formula; symmetry; system; method; calculated band-gap energy [eV]
CuSnBi; P63mc; at 1 GPa; LAK; 0.00